We ran r²SCAN+rVV10 on neutral interstitial O (Oᵢ) in Hf₄FePt (P4/mcc, No. 124) (24-atom supercell, elemental reference states) and found that its E_form is -4.67 eV.